Relaxed structures from a DFT study of these cases:
- an O vacancy with added 2 H near the interface of Al2O3 on Al0.25Ga0.75N(0001)
- an O vacancy near the interface of Al2O3 on Al0.25Ga0.75N(0001)

They can include metastable forms and reference structures, such as a clean host or a free molecule. Learned potentials proposed many of the starting structures, and made any amorphous part.

A periodic cell (Al71Ga56H6N75O78, charge +3, net moment 1 μB), relaxed in HSE06:
286
Lattice="11.4785 0 0 -0.4415 11.47 0 -0.3357 -0.4538 23.5157" pbc="T T T"
N 5.585 3.209 0.021
N 0.798 10.103 0.049
N 2.54 4.023 0.12
N 10.962 4.804 0.146
N 7.858 5.524 0.057
N 6.932 8.634 0.142
N 0.362 1.698 0.215
N 8.727 2.423 0.183
N 4.72 6.319 0.203
N 6.542 0.184 0.305
N 1.739 7.097 0.287
N 10.046 7.861 0.328
N 3.948 9.347 0.252
N 9.12 10.933 0.346
Al 5.179 1.476 0.722
Ga 2.186 2.199 0.733
Ga 7.357 3.753 0.712
Ga 10.485 3.013 0.788
Ga 4.329 4.492 0.777
Ga 1.234 5.274 0.833
Ga 9.578 6.018 0.833
Ga 6.551 6.799 0.775
Ga 2.568 10.646 0.758
Ga 10.967 11.355 0.83
Al 8.283 0.734 0.901
Al 3.488 7.593 0.862
Ga 0.362 8.367 0.867
Ga 8.668 9.105 0.914
Al 5.669 9.857 0.859
N 5.174 1.4 2.661
N 2.156 2.175 2.698
N 10.517 2.973 2.724
N 7.398 3.739 2.692
N 4.32 4.499 2.723
N 6.528 6.812 2.725
N 3.401 7.567 2.742
N 5.664 9.895 2.74
N 2.552 10.673 2.713
N 8.241 0.685 2.77
N 1.243 5.307 2.771
N 9.613 6.021 2.775
N 0.393 8.312 2.8
N 8.723 9.092 2.82
N 10.95 11.371 2.761
Al 6.502 0.183 3.345
Al 3.445 0.934 3.332
Ga 5.638 3.197 3.32
Ga 2.555 3.979 3.348
Ga 0.369 1.697 3.363
Ga 8.733 2.478 3.361
Ga 10.951 4.752 3.392
Ga 7.83 5.515 3.369
Ga 4.76 6.292 3.355
Al 1.685 7.051 3.385
Ga 10.068 7.813 3.398
Ga 6.951 8.586 3.416
Ga 3.874 9.373 3.35
Ga 0.813 10.117 3.407
Ga 9.162 10.888 3.404
N 6.522 0.161 5.248
N 3.407 0.885 5.247
N 0.313 1.707 5.316
N 8.781 2.465 5.315
N 5.646 3.203 5.273
N 2.55 3.965 5.296
N 10.928 4.7 5.348
N 7.811 5.539 5.323
N 4.802 6.306 5.313
N 1.668 7.03 5.283
N 10.032 7.834 5.349
N 3.85 9.379 5.304
N 6.987 8.553 5.364
N 0.828 10.116 5.352
N 9.171 10.821 5.355
Ga 8.289 0.666 5.923
Ga 5.178 1.417 5.888
Ga 2.1 2.177 5.93
Al 10.504 2.944 5.935
Ga 7.414 3.721 5.908
Ga 4.326 4.495 5.882
Ga 1.229 5.242 5.936
Ga 9.606 6.02 5.925
Al 6.532 6.803 5.922
Ga 3.437 7.574 5.909
Ga 0.347 8.315 5.941
Al 8.725 9.073 5.949
Ga 5.64 9.851 5.933
Al 2.558 10.62 5.917
Ga 11.384 -0.096 5.961
N 5.164 1.422 7.84
N 10.498 2.882 7.848
N 4.278 4.472 7.827
N 6.536 6.797 7.82
N 2.576 10.583 7.821
N -0.071 -0.082 7.925
N 8.294 0.677 7.885
N 2.059 2.198 7.91
N 7.436 3.673 7.863
N 1.262 5.2 7.917
N 9.624 5.998 7.876
N 3.444 7.602 7.87
N 0.346 8.288 7.902
N 8.729 9.069 7.86
N 5.599 9.842 7.902
Al 8.75 2.423 8.44
Ga 5.629 3.207 8.421
Al 2.579 3.937 8.448
Ga 7.837 5.494 8.44
Ga 4.764 6.271 8.405
Ga 6.51 0.178 8.48
Ga 3.403 0.898 8.482
Al 0.328 1.663 8.51
Ga 10.92 4.689 8.463
Ga 1.695 7.021 8.474
Ga 10.044 7.786 8.508
Ga 6.959 8.582 8.518
Al 3.858 9.355 8.464
Ga 0.814 10.079 8.503
Ga 9.183 10.848 8.52
N 8.775 2.431 10.33
N 4.764 6.233 10.335
N 6.471 0.201 10.439
N 5.601 3.232 10.373
N 2.655 3.928 10.367
N 10.902 4.655 10.449
N 7.827 5.481 10.388
N 3.848 9.381 10.383
N 3.376 0.86 10.459
N 0.298 1.646 10.468
N 1.728 6.981 10.472
N 10.052 7.748 10.489
N 6.919 8.658 10.536
N 0.853 10.021 10.474
N 9.196 10.813 10.484
Ga 1.254 5.15 10.846
Ga 7.403 3.667 10.888
Al 4.374 4.513 10.946
Ga 3.527 7.56 10.932
Ga 8.285 0.657 11.049
Ga 5.124 1.479 11.002
Ga 2.08 2.181 11.011
Al 10.451 2.891 11.003
Ga 9.569 5.958 11.031
Ga 0.374 8.223 11.031
Al 5.569 9.944 10.973
Ga -0.069 -0.21 11.118
Ga 6.5 6.781 11.07
Al 2.542 10.587 11.091
Ga 8.743 9.054 11.163
H 8.3 0.702 12.592
O 7.304 3.35 12.744
O 4.673 4.68 12.744
O 1.2 4.913 12.695
O 5.201 10.127 12.714
O 10.383 2.922 12.838
H 7.998 6.037 12.787
O 4.064 7.434 12.815
O 4.735 1.913 12.886
O 8.954 5.918 12.936
O -0.239 10.72 12.949
O 2.519 10.827 12.885
O 1.845 2.343 12.964
O 0.343 7.825 12.956
O 9.167 8.999 13.019
Al 5.678 3.317 13.62
Al 0.49 3.481 13.592
Al 5.118 8.622 13.615
Al 8.736 2.83 13.719
Al 0.797 6.295 13.705
Al 3.914 5.934 13.76
Al 10.868 9.123 13.798
Al 4.033 10.979 13.901
Al 3.291 2.169 13.959
Al 1.548 -0.241 14.102
O 6.682 8.207 14.276
O 11.038 5.317 14.492
O 8.625 1.272 14.618
O 2.345 6.221 14.614
Al 8.425 8.658 14.591
Al 9.243 5.722 14.763
O 4.092 3.492 14.856
O 4.138 9.403 14.871
O 5.545 0.419 14.981
O 3.116 0.665 14.952
O 0.361 0.792 15.014
O 9.001 3.937 15.034
O 9.888 7.586 15.033
O 6.651 2.917 15.103
O 0.742 9.698 15.053
Al 10.091 0.456 15.216
O 4.947 6.347 15.17
O 0.799 3.329 15.34
O 9.264 10.196 15.328
O 7.501 5.839 15.498
Al 7.036 1.134 15.556
Al 6.508 7.268 15.839
H 4.529 6.131 16.018
Al 7.465 4.139 16.171
Al -0.223 4.65 16.194
Al 2.204 6.451 16.381
O 7.878 8.331 16.39
Al 4.501 0.828 16.459
Al 0.501 1.889 16.522
Al 4.28 3.852 16.594
Al 4.01 9.105 16.585
O 7.7 -0.243 16.672
O 0.514 6.294 16.697
O 2.46 8.181 16.696
Al 1.036 9.321 16.748
O 10.237 1.273 16.762
O 9.7 5.606 16.756
Al 10.365 7.246 16.821
Al 8.355 9.917 16.87
O 5.291 7.945 17.111
O 6.088 1.505 17.159
O 3.72 2.3 17.224
O 5.872 4.436 17.218
O 3.196 5.223 17.164
O 10.869 8.906 17.256
O 3.933 10.713 17.337
O -0.198 3.415 17.499
O 8.456 3.67 17.659
O 1.348 1.175 17.896
Al 9.639 2.413 17.95
Al 7.089 0.556 18.152
O 1.55 9.863 18.39
Al 9.075 5.243 18.494
O 9.862 7.171 18.697
O 8.55 9.734 18.652
O 8.556 1.151 18.822
Al 5.056 7.596 18.866
Al 3.427 2.315 18.996
Al 5.924 4.59 19.039
Al 10.275 9.119 18.964
Al 1.437 -0.064 19.119
O 2.158 3.633 19.147
O 4.642 5.933 19.215
O 3.735 8.747 19.167
Al 4.049 10.601 19.247
O 5.877 10.803 19.159
Al 0.334 3.483 19.294
Al 2.931 5.278 19.25
O 1.67 6.586 19.255
O 10.693 10.869 19.29
O 10.666 4.908 19.379
O 3.367 0.571 19.478
O 10.652 2.178 19.484
O 7.56 5.176 19.532
Al 1.947 8.396 19.506
O 4.895 3.216 19.568
Al 7.091 9.629 19.633
Al 9.976 0.619 19.725
Al -0.17 6.58 19.719
O 6.47 8.047 19.724
O 0.135 8.422 19.952
O 1.544 -0.315 21.004
O 3.063 5.094 21.145
O 6.735 2.011 21.222
O 0.58 3.655 21.174
O 3.94 10.536 21.166
O 2.058 8.601 21.314
O 9.338 0.565 21.362
O 3.393 2.259 21.351
O 5.814 4.737 21.403
O 10.774 6.285 21.435
O 7.341 9.691 21.367
Al 3.156 0.407 21.542
Al 5.274 2.898 21.483
O 8.952 3.791 21.466
Al 7.609 5.084 21.526
O 8.018 6.881 21.559
O 4.831 7.594 21.557
O 10.001 9.201 21.554
Al 0.478 9.531 21.631
Al 6.634 8.032 21.718
Al 8.325 2.081 21.832
Al 2.252 3.62 21.773
Al 10.6 4.474 21.786
Al 4.484 5.854 21.869
Al 3.665 8.936 21.918
Al 9.616 7.474 22.034
Al 8.776 10.413 22.066
H 0.014 1.213 22.713
H 6.239 -0.276 22.797
H 1.379 6.664 22.784
N 3.156 0.461 23.506

A periodic cell (Al71Ga56H6N75O78, charge +2), relaxed in HSE06:
286
Lattice="11.4785 0 0 -0.4415 11.47 0 -0.3357 -0.4538 23.5157" pbc="T T T"
N 3.486 0.888 0.021
N 5.573 3.183 0.041
N 2.525 4.003 0.131
N 10.947 4.795 0.135
N 7.836 5.495 0.069
N 0.799 10.095 0.076
N 0.352 1.684 0.213
N 8.718 2.398 0.163
N 4.705 6.293 0.211
N 6.91 8.591 0.187
N 6.53 0.163 0.325
N 1.727 7.082 0.289
N 10.035 7.844 0.326
N 3.935 9.327 0.254
N 9.112 10.919 0.342
Al 5.171 1.46 0.735
Ga 2.177 2.181 0.736
Ga 7.344 3.72 0.699
Ga 10.471 3.003 0.767
Ga 4.316 4.465 0.779
Ga 1.219 5.257 0.822
Ga 9.563 6.002 0.819
Ga 6.533 6.763 0.79
Ga 2.562 10.627 0.773
Ga 10.952 11.343 0.824
Al 8.277 0.717 0.893
Al 3.478 7.573 0.86
Ga 0.349 8.353 0.863
Ga 8.659 9.09 0.907
Al 5.656 9.835 0.866
N 5.167 1.395 2.678
N 2.149 2.17 2.709
N 10.509 2.97 2.717
N 7.392 3.727 2.695
N 4.312 4.491 2.735
N 6.517 6.799 2.744
N 3.393 7.561 2.745
N 2.548 10.668 2.73
N 8.235 0.682 2.77
N 1.235 5.303 2.771
N 9.604 6.015 2.772
N 0.386 8.307 2.803
N 8.717 9.088 2.823
N 5.653 9.889 2.753
N 10.943 11.371 2.763
Al 6.496 0.181 3.343
Al 3.439 0.932 3.341
Ga 5.633 3.193 3.325
Ga 2.546 3.976 3.35
Ga 0.361 1.699 3.359
Ga 8.728 2.475 3.357
Ga 10.943 4.748 3.384
Ga 7.824 5.503 3.364
Ga 4.748 6.284 3.359
Al 1.677 7.045 3.382
Ga 10.061 7.807 3.39
Ga 6.946 8.579 3.411
Ga 3.865 9.366 3.355
Ga 0.805 10.116 3.402
Ga 9.156 10.887 3.398
N 6.518 0.175 5.248
N 3.405 0.896 5.261
N 0.312 1.722 5.318
N 8.78 2.476 5.32
N 5.643 3.212 5.287
N 2.545 3.977 5.305
N 10.926 4.708 5.347
N 7.808 5.544 5.323
N 4.795 6.314 5.322
N 1.666 7.036 5.284
N 10.031 7.839 5.346
N 3.842 9.386 5.311
N 0.825 10.126 5.349
N 6.986 8.562 5.367
N 9.169 10.836 5.356
Ga 8.282 0.681 5.92
Ga 5.176 1.426 5.899
Ga 2.097 2.192 5.938
Al 10.503 2.958 5.941
Ga 7.413 3.732 5.914
Ga 4.321 4.506 5.89
Ga 1.223 5.253 5.945
Ga 9.603 6.024 5.918
Al 6.53 6.808 5.914
Ga 3.43 7.581 5.917
Ga 0.347 8.327 5.93
Al 8.729 9.085 5.937
Ga 5.634 9.866 5.919
Al 2.552 10.63 5.921
Ga 11.388 -0.081 5.953
N 4.277 4.497 7.84
N 6.538 6.811 7.815
N 8.745 9.098 7.848
N 2.571 10.605 7.827
N -0.055 -0.05 7.917
N 8.284 0.709 7.887
N 5.165 1.44 7.859
N 2.064 2.228 7.922
N 10.502 2.908 7.858
N 7.438 3.701 7.875
N 1.257 5.226 7.932
N 9.62 6.009 7.87
N 3.44 7.621 7.881
N 0.351 8.313 7.887
N 5.594 9.872 7.882
Al 8.753 2.452 8.447
Ga 5.63 3.23 8.428
Ga 4.764 6.296 8.41
Ga 6.507 0.19 8.502
Ga 3.397 0.92 8.494
Al 0.336 1.693 8.522
Al 2.579 3.969 8.468
Ga 10.916 4.717 8.489
Ga 7.842 5.519 8.453
Ga 1.684 7.052 8.492
Ga 10.062 7.791 8.484
Ga 6.957 8.615 8.457
Al 3.861 9.381 8.464
Ga 0.811 10.095 8.514
Ga 9.197 10.896 8.48
N 8.785 2.478 10.337
N 4.788 6.281 10.35
N 5.608 3.261 10.376
N 2.665 3.98 10.388
N 7.813 5.532 10.421
N 10.066 7.757 10.446
N 6.935 8.686 10.442
N 3.86 9.418 10.372
N 9.218 10.896 10.436
N 6.471 0.2 10.483
N 3.369 0.887 10.472
N 0.312 1.69 10.481
N 10.888 4.703 10.48
N 1.707 7.029 10.483
N 0.848 10.043 10.487
Ga 7.406 3.704 10.9
Ga 1.25 5.199 10.876
Ga 3.505 7.603 10.94
Ga 8.293 0.699 11.043
Ga 5.122 1.503 11.004
Ga 2.093 2.229 11.042
Al 10.468 2.935 11.024
Al 4.395 4.554 10.968
Ga 6.521 6.855 10.966
Ga 8.772 9.121 10.958
Al 5.582 9.918 11.012
Ga -0.049 -0.165 11.139
Ga 9.547 6.004 11.12
Ga 0.35 8.255 11.111
Al 2.547 10.601 11.089
H 8.361 0.775 12.588
H 6.684 7.17 12.622
O 7.332 3.358 12.746
O 4.779 4.755 12.749
O 1.216 4.996 12.718
O 4.73 1.982 12.849
O 3.952 7.471 12.758
O 9.129 8.997 12.791
O 5.292 9.9 12.77
O 10.418 2.981 12.861
O 2.572 10.771 12.888
O 1.881 2.419 12.98
O 8.946 6.114 13.003
O 0.242 7.88 13.043
O -0.221 10.778 12.962
Al 5.69 3.32 13.6
Al 0.537 3.56 13.645
Al 8.342 7.695 13.586
Al 8.77 2.81 13.703
Al 3.985 6.008 13.774
Al 0.862 6.377 13.767
Al 5.164 8.39 13.778
Al 10.673 9.276 13.886
Al 4.098 10.814 13.873
Al 3.32 2.171 13.978
Al 1.163 11.178 14.154
O -0.344 5.319 14.549
O 8.718 1.272 14.637
O 6.984 8.516 14.604
H 6.757 5.686 14.682
O 2.433 6.209 14.652
O 5.582 0.386 14.837
O 4.146 3.546 14.831
Al 9.4 5.662 14.751
O 5.186 6.794 14.812
O 3.163 0.65 14.944
O 4.179 9.353 14.932
O 8.954 3.954 15.004
O 9.562 7.55 14.981
O 0.482 0.803 15.059
O 6.668 2.873 15.078
O 0.737 9.663 15.087
O 9.506 10.187 15.068
Al 10.211 0.443 15.245
Al 7.083 1.046 15.435
O 0.86 3.349 15.386
O 7.375 5.814 15.42
Al 8.041 9.532 15.772
Al 6.47 7.347 16.034
Al 7.501 3.985 16.231
Al -0.116 4.704 16.307
Al 4.574 0.768 16.38
Al 2.306 6.356 16.435
O 7.279 10.954 16.387
Al 0.576 1.923 16.558
Al 4.344 3.865 16.586
Al 3.949 9.073 16.642
O 9.64 5.651 16.713
O 2.455 8.108 16.724
O 10.343 1.262 16.769
O 0.665 6.16 16.815
Al 0.937 9.129 16.751
Al 9.64 7.429 16.922
O 7.935 8.12 16.88
O 6.223 1.329 17.041
O 3.846 2.26 17.125
O 5.948 4.408 17.217
O 5.253 7.953 17.203
O 3.252 5.121 17.253
O 10.745 8.794 17.262
O 3.956 10.705 17.333
O -0.2 3.396 17.535
O 8.51 3.65 17.669
Al 7.205 0.245 17.931
O 1.534 1.327 17.984
Al 9.652 2.349 17.956
O 1.522 9.813 18.33
O 8.525 1.075 18.633
Al 9.068 5.21 18.565
Al 3.269 2.238 18.814
O 9.697 7.041 18.776
Al 5.04 7.591 18.962
Al 10.295 9.259 18.952
Al 1.532 -0.073 19.104
Al 5.877 4.545 19.076
O 5.915 10.699 19.095
O 2.102 3.597 19.188
O 3.712 8.752 19.205
O 8.68 9.994 19.182
O -0.631 10.947 19.183
Al 0.282 3.374 19.343
Al 2.919 5.219 19.259
O 4.635 5.919 19.264
O 1.673 6.559 19.315
Al 4.097 10.592 19.258
O 10.646 4.834 19.443
O 3.391 0.531 19.48
O 10.577 2.06 19.485
O 4.772 3.195 19.518
Al 1.91 8.368 19.501
Al 9.855 0.4 19.596
O 7.525 5.098 19.56
Al -0.208 6.557 19.666
Al 7.117 9.597 19.742
O 6.482 8.014 19.787
O 0.081 8.398 19.899
O 1.577 -0.346 21.018
O 6.708 2.016 21.216
O 0.545 3.554 21.213
O 3.037 5.043 21.168
O 3.968 10.52 21.188
O 9.275 0.52 21.298
O 2.02 8.591 21.316
O 3.395 2.21 21.429
Al 5.216 2.855 21.442
O 5.779 4.689 21.399
O 10.78 6.273 21.427
O 8.934 3.766 21.477
Al 7.583 5.04 21.529
O 7.246 9.658 21.5
Al 3.17 0.381 21.566
O 8.005 6.841 21.594
O 4.799 7.559 21.57
O 10.031 9.198 21.619
Al 0.466 9.533 21.655
Al 8.317 2.04 21.79
Al 2.233 3.562 21.771
Al 10.585 4.46 21.752
Al 6.611 7.984 21.767
Al 4.455 5.813 21.869
Al 3.64 8.916 21.912
Al 9.617 7.456 22.018
Al 8.748 10.388 22.046
H 0.009 1.206 22.71
H 6.225 -0.31 22.817
H 1.362 6.649 22.786

A periodic cell (Al71Ga56H6N75O78, charge +2), relaxed in HSE06:
286
Lattice="11.4785 0 0 -0.4415 11.47 0 -0.3357 -0.4538 23.5157" pbc="T T T"
N 3.486 0.884 0.02
N 5.569 3.181 0.042
N 2.519 4 0.126
N 10.941 4.794 0.128
N 7.831 5.496 0.068
N 0.797 10.09 0.065
N 0.35 1.681 0.21
N 8.714 2.398 0.161
N 4.702 6.293 0.203
N 6.909 8.592 0.184
N 6.528 0.162 0.325
N 1.725 7.081 0.287
N 10.031 7.843 0.329
N 3.937 9.327 0.252
N 9.107 10.92 0.334
Al 5.169 1.458 0.735
Ga 2.175 2.178 0.732
Ga 7.34 3.719 0.695
Ga 10.468 3.002 0.762
Ga 4.311 4.465 0.772
Ga 1.214 5.255 0.816
Ga 9.56 6 0.815
Ga 6.529 6.764 0.786
Ga 2.559 10.623 0.768
Ga 10.95 11.338 0.816
Al 8.275 0.717 0.891
Al 3.476 7.572 0.855
Ga 0.346 8.352 0.858
Ga 8.657 9.092 0.905
Al 5.656 9.835 0.866
N 5.165 1.39 2.679
N 2.148 2.165 2.707
N 10.508 2.966 2.714
N 7.39 3.723 2.695
N 4.309 4.487 2.732
N 6.515 6.796 2.742
N 3.392 7.558 2.742
N 2.546 10.663 2.727
N 8.235 0.677 2.77
N 1.232 5.299 2.767
N 9.603 6.011 2.769
N 0.385 8.303 2.8
N 8.716 9.085 2.822
N 5.652 9.885 2.752
N 10.942 11.365 2.759
Al 6.496 0.176 3.342
Al 3.437 0.926 3.339
Ga 5.631 3.189 3.322
Ga 2.543 3.972 3.346
Ga 0.359 1.693 3.355
Ga 8.728 2.471 3.355
Ga 10.942 4.743 3.381
Ga 7.824 5.5 3.36
Ga 4.746 6.28 3.355
Al 1.675 7.041 3.378
Ga 10.06 7.802 3.386
Ga 6.945 8.575 3.41
Ga 3.864 9.362 3.353
Ga 0.804 10.111 3.4
Ga 9.157 10.884 3.396
N 6.519 0.164 5.25
N 3.404 0.887 5.26
N 0.312 1.715 5.317
N 8.781 2.467 5.32
N 5.642 3.203 5.287
N 2.543 3.97 5.303
N 10.925 4.702 5.345
N 7.81 5.537 5.319
N 4.794 6.307 5.319
N 1.664 7.03 5.281
N 10.032 7.831 5.344
N 3.843 9.38 5.311
N 6.986 8.556 5.368
N 0.827 10.119 5.35
N 9.171 10.83 5.356
Ga 8.283 0.671 5.919
Ga 5.175 1.415 5.896
Ga 2.098 2.184 5.936
Al 10.505 2.952 5.939
Ga 7.415 3.725 5.909
Ga 4.319 4.498 5.885
Ga 1.221 5.247 5.942
Ga 9.604 6.018 5.919
Al 6.531 6.799 5.907
Ga 3.428 7.576 5.912
Ga 0.346 8.32 5.932
Al 8.732 9.077 5.934
Ga 5.633 9.857 5.924
Al 2.553 10.623 5.925
Ga 11.39 -0.088 5.953
N 4.277 4.486 7.838
N 6.54 6.799 7.806
N 8.752 9.087 7.845
N 2.576 10.594 7.835
N -0.051 -0.059 7.92
N 8.284 0.694 7.89
N 5.165 1.422 7.858
N 2.068 2.217 7.922
N 10.506 2.902 7.858
N 7.443 3.691 7.872
N 1.254 5.219 7.93
N 9.622 6.001 7.874
N 3.435 7.613 7.875
N 0.352 8.306 7.892
N 5.594 9.857 7.894
Al 8.758 2.439 8.44
Ga 5.633 3.213 8.412
Ga 4.762 6.292 8.393
Ga 6.969 8.597 8.448
Ga 6.506 0.179 8.508
Ga 3.398 0.909 8.503
Al 0.338 1.685 8.52
Al 2.573 3.961 8.463
Ga 10.917 4.711 8.498
Ga 7.843 5.511 8.451
Ga 1.684 7.043 8.496
Ga 10.065 7.782 8.492
Al 3.858 9.363 8.477
Ga 0.817 10.086 8.523
Ga 9.202 10.883 8.481
N 8.792 2.459 10.328
N 4.783 6.273 10.325
N 5.617 3.234 10.357
N 2.657 3.977 10.383
N 7.809 5.521 10.424
N 6.958 8.657 10.429
N 3.86 9.388 10.395
N 9.229 10.88 10.438
N 6.468 0.179 10.501
N 3.368 0.877 10.489
N 0.313 1.686 10.475
N 10.887 4.7 10.499
N 1.701 7.021 10.486
N 10.071 7.747 10.46
N 0.862 10.037 10.502
Ga 7.414 3.686 10.874
Al 4.403 4.537 10.915
Ga 1.249 5.198 10.897
Ga 8.301 0.682 11.042
Ga 5.117 1.495 11.023
Ga 2.089 2.228 11.044
Al 10.47 2.925 11.022
Ga 6.507 6.837 10.957
Ga 3.497 7.565 10.976
Ga 8.781 9.108 10.974
Al 5.602 9.875 10.982
Ga -0.037 -0.164 11.136
Ga 9.535 6.001 11.142
Ga 0.354 8.251 11.122
Al 2.56 10.59 11.121
H 8.39 0.746 12.584
H 6.541 7.193 12.622
O 7.357 3.328 12.718
O 4.809 4.724 12.668
O 5.364 9.746 12.74
O 1.253 5.032 12.754
O 3.893 7.319 12.798
O 9.142 9.018 12.814
O 4.709 2.037 12.869
O 10.416 2.98 12.857
O 2.651 10.766 12.937
O 1.856 2.452 12.97
O 8.896 6.134 13.018
O -0.167 10.812 12.96
O 0.241 7.91 13.066
Al 5.728 3.357 13.531
Al 8.78 2.807 13.692
Al 0.51 3.592 13.66
Al 8.408 7.71 13.651
Al 5.228 8.196 13.703
Al 3.836 5.768 13.775
Al 0.807 6.396 13.814
Al 4.209 10.625 13.826
Al 10.719 9.334 13.891
Al 3.294 2.262 13.983
Al 1.627 -0.204 14.19
O -0.418 5.304 14.53
O 8.657 1.278 14.627
H 6.017 5.998 14.701
O 2.373 6.228 14.706
O 7.007 8.421 14.666
O 5.519 0.325 14.792
O 4.006 3.786 14.781
Al 9.286 5.642 14.817
O 5.194 6.547 14.762
O 4.276 9.182 14.896
O 3.065 0.809 15.008
O 0.424 0.856 15.039
O 8.907 3.921 15.01
O 9.607 7.548 15.019
O 6.546 2.896 15.07
O 0.775 9.738 15.108
O 9.517 10.213 15.063
Al 10.167 0.479 15.248
Al 7.006 1.057 15.4
O 0.857 3.388 15.396
O 7.41 5.824 15.537
Al 8.07 9.555 15.79
Al 7.422 4.066 16.198
Al 6.687 7.322 16.182
Al 4.488 0.773 16.334
Al -0.144 4.731 16.307
O 7.249 10.96 16.354
Al 2.255 6.394 16.473
Al 0.551 1.952 16.554
Al 4.285 3.93 16.572
Al 4.007 9.028 16.618
O 2.471 8.136 16.736
O 10.309 1.291 16.768
O 9.673 5.639 16.753
O 0.598 6.233 16.788
Al 0.98 9.195 16.769
Al 9.757 7.428 16.927
O 6.151 1.304 16.997
O 8.056 8.201 16.953
O 3.822 2.312 17.09
O 5.879 4.423 17.229
O 5.31 7.887 17.185
O 3.193 5.161 17.289
O 10.799 8.833 17.277
O 3.931 10.678 17.265
O -0.219 3.42 17.534
O 8.451 3.671 17.649
Al 7.161 0.253 17.896
Al 9.592 2.372 17.944
O 1.513 1.342 17.977
O 1.55 9.843 18.362
O 8.479 1.077 18.612
Al 9.056 5.212 18.551
Al 3.265 2.255 18.791
O 9.731 7.076 18.786
Al 5.05 7.574 18.965
Al 10.288 9.264 18.963
Al 1.519 -0.05 19.112
Al 5.862 4.538 19.073
O 5.888 10.689 19.056
O 2.087 3.599 19.196
O 3.725 8.739 19.172
O 8.674 10.017 19.197
Al 4.067 10.586 19.218
O -0.641 10.961 19.184
Al 0.257 3.372 19.336
Al 2.899 5.226 19.266
O 4.622 5.915 19.287
O 1.657 6.571 19.306
O 3.392 0.546 19.444
O 10.527 2.076 19.468
O 4.763 3.187 19.523
O 10.628 4.843 19.46
Al 1.917 8.38 19.503
Al 9.825 0.404 19.573
O 7.51 5.116 19.555
Al -0.21 6.57 19.685
Al 7.101 9.615 19.734
O 6.492 8.02 19.776
O 0.091 8.426 19.925
O 1.578 -0.337 21.016
O 6.7 2.011 21.216
O 0.53 3.541 21.21
O 3.019 5.048 21.172
O 3.957 10.521 21.162
O 9.263 0.527 21.288
O 2.035 8.591 21.313
O 3.388 2.205 21.432
Al 5.207 2.85 21.437
O 5.771 4.684 21.4
O 10.783 6.282 21.438
O 8.92 3.77 21.474
Al 7.574 5.044 21.524
O 7.223 9.672 21.495
Al 3.169 0.381 21.566
O 8.001 6.844 21.593
O 4.803 7.563 21.562
O 10.014 9.199 21.618
Al 0.464 9.528 21.637
Al 10.575 4.461 21.74
Al 8.31 2.042 21.786
Al 2.221 3.557 21.762
Al 6.611 7.991 21.763
Al 4.448 5.814 21.858
Al 3.648 8.922 21.911
Al 9.611 7.46 22.022
Al 8.735 10.395 22.035
H 0.008 1.205 22.707
H 6.227 -0.309 22.817
H 1.361 6.646 22.784
